First-principles data

Q: What does r²SCAN+D3(BJ)-ATM give for the neutral point defect B_i in RuTiO3 [R-3] (40-atom cell, chemical potentials of the pure elements)?
A: The energy of formation is 2.0 eV.

Task: estimate the rMS-RPBEl result for a slab cut parallel to the (110) plane of AlZnAuSc (≈9-Å-thick layer).
Answer: vacuum work function 4.0 eV

Q: What does DFT (LDA) give for the point defect Ga_B in In2Ru2LaB [P4/mmm] (1 in every 4 substituted) (remark: doubtful: it includes the strain energy of another functional's geometry)?
A: The substitutional energy is 0.1 eV.

Task: estimate the vdW-DF3-opt2 result for the (010) surface plane of LiCNS [Pnma] (5.4 Å slab) (remark: doubtful: the cells may differ in a second way, such as a distortion that only some of them made, so their differences needn't come from the stated change).
Answer: electron affinity (EA) 2.8 eV

Task: estimate the HISS result for IrSc2Lu4O12 [P1].
Answer: largest local magnetic moment (spin contribution) 1.563 Bohr magnetons and energy of mixing ΔE_mix (reference states: Sc6IrO12 and Lu6IrO12, both in space group R-3) 6.060 meV per atom

Q: What does DFT (PBEsol) give for HgZn2S2Se [P3m1]?
A: The directional harmonic mean hole mass ⟨1/mh*⟩⁻¹ is 0.188 m₀, the modulus of rigidity (Hill average) is 24.43 GPa, the polycrystalline Young's modulus (Hill) is 65.28 GPa, the C11 is 101.7 GPa and the C12 is 47.31 GPa.

Q: What does DFT (PBEsol) give for the (10-10) surface plane of Y3CBi [P6_3/mmc] (17.5 Å slab)?
A: The DOS within ~0.2 eV of EF is 1.014 states/eV per atom.

Task: estimate the DFT (r2SCAN) result for the neutral point defect Zr_Bi in Bi2VZr3Hf3 [P31m] (27-atom host supercell).
Answer: mean radial displacement of the defect's first coordination shell (positive outward) -0.041 Å and largest host-atom relaxation distance 0.198 Å

Q: What does HSE12s give for an ultrathin sheet of TaZr3Se8?
A: The DOS within ~0.4 eV of EF is 0.284 states/eV per atom.

Task: estimate the hybrid DFT (HSE06) result for the point defect Au_Pd in a sheet of PdGeS3 (1 in every 4 substituted) (remark: doubtful: it includes the strain energy of another functional's geometry).
Answer: substitutional energy 1.9 eV

Q: What does rSCAN give for neutral vanadium on the tungsten site (next to 4 S and 2 Se) in VW3S7Se [Pm] (24-atom cell, chemical potentials of the pure elements) (remark: doubtful: it includes the strain energy of another functional's geometry)?
A: The energy of formation is -0.2 eV.

Q: What does PET-OMat-S (machine-learned potential) give for the (001) surface of FeCo3Ge [Cmcm] (5.9 Å film)?
A: The specific surface energy is 1.8 J m⁻².